the gas-phase dissociative ionization e⁻ + YPhCl2 → YCl2 + Ph⁺ + 2 e⁻
functional: PBE0-D3(BJ)//ωB97X-D3(BJ)
remark: not checked against measurements
0 K thermochemical threshold energy: 11.57 eV

gaseous BCl(NMe2), name: chloro(dimethylamido)boron
functional: binary-encounter-Bethe (BEB) theory on G0W0 levels//ωB97X-D3(BJ)
remark: not checked against measurements
Maxwellian electron-impact ionization rate coefficient at Te = 2 eV: 4.2e-16 m³/s
Maxwellian electron-impact ionization rate coefficient at Te = 3 eV: 3e-15 m³/s
Maxwellian electron-impact ionization rate coefficient at Te = 5 eV: 1.9e-14 m³/s
Maxwellian electron-impact ionization rate coefficient at Te = 10 eV: 9.5e-14 m³/s

amorphous SiO2 with 4.1 OH per nm², Si atom (in CH4Si; bonded to H and C, and to 2 O of the surface) of the adsorbed product of the step O-H* + O-SiH2Me* → (O)2SiHMe* + H2 (earlier: SiH3Me binds at O-H and loses H as H2), coverage 0.69 per nm²
functional: r2SCAN+rVV10
remark: one small patch, and a learned potential made the glass; the surface is metastable, as it has a lower form; the product may have lower forms
r(Si-H): 1.48 Å
r(Si-C): 1.84 Å
shortest Si–O bond length to the surface: 1.64 Å
longest Si–O bond length to the surface: 1.66 Å
height above the topmost non-hydrogen atom of the adsorbate-free surface: 0.2 Å

zinc-blende GaP (F-43m), N on P's site next to Si on Ga's site, charge 0, spin 1/2, about Cs symmetry, nucleus: Ga with 1 N at 2.14 Å and 3 P at 2.39 to 2.40 Å, 3.32 Å from the atom with the most spin, mean of 2 alike
functional: HSE06
remark: probably depends on the cell's size
net unpaired spin inside the atomic Voronoi polyhedron: 0.083 electrons
s-orbital spin population in the atom's PAW sphere: 0.032 electrons
p-orbital spin population in the atom's PAW sphere: 0.028 electrons
integrated d spin density inside the atomic PAW sphere: 0.003 electrons